When a neutral oxygen monovacancy in beta-MnO2 (24-atom supercell) is calculated with DFT-LDA, the density of states N(E) averaged over approximately EF ± 0.4 eV is 0.321 states/eV per atom, the spin polarization around the Fermi energy is -5.42 %, the net μ_spin per cell is 0.106 μ_B and the largest on-site spin moment is 3.213 μ_B.